DFT results

An O atom (bonded to 3 In at 2.05 to 2.09 Å) in amorphous form of In2O3 (defect-free, quenched sample 4) was studied in HSE06 on r2SCAN geometries (remark: such values missed their lab check; a learned potential made the glass), where its ¹⁷O quadrupole coupling C_Q (eQV_zz/h) equals 4.70 MHz.
Within HSE06 on r2SCAN geometries, an O atom (bonded to 1 In, 1 Ga and 2 Zn at 1.87 to 2.27 Å) in amorphous form of InGaZnO4 (defect-free, quenched sample 7) (remark: such values missed their lab check; a learned potential made the glass) is found to have a ¹⁷O quadrupole coupling C_Q (eQV_zz/h) of 3.32 MHz.
An O atom (bonded to 1 In and 2 Ga; 3.94 Å from the defect) at an O vacancy (charge +2; the missing O was bonded to 2 In and 2 Zn; nearest metals In at 2.0 Å, Zn at 2.4 Å, In at 2.7 Å, Zn at 2.8 Å and In at 3.4 Å) in amorphous In-Ga-Zn oxide (In:Ga:Zn = 4:1:1) was studied in LAK on r2SCAN geometries (remark: such values missed their lab check; a learned potential made the glass; includes a lasting rearrangement of the glass), where its ¹⁷O quadrupole coupling C_Q (eQV_zz/h) equals 4.47 MHz.
An O atom (bonded to 1 In and 2 Ga; 3.10 Å from the defect) at interstitial H (charge -1; as H on metal; nearest metals In at 1.9 Å, In at 2.0 Å, Zn at 2.5 Å, Ga at 2.7 Å and Zn at 3.1 Å) in amorphous In-Ga-Zn oxide (In:Ga:Zn = 2:2:1) was studied in r2SCAN (remark: such values missed their lab check; a learned potential made the glass; usually not the lowest form at this charge; includes a lasting rearrangement of the glass; the sign means little, as η is near 1), where its ¹⁷O quadrupole coupling C_Q (eQV_zz/h) equals -4.14 MHz and its electric field gradient asymmetry parameter equals 0.90.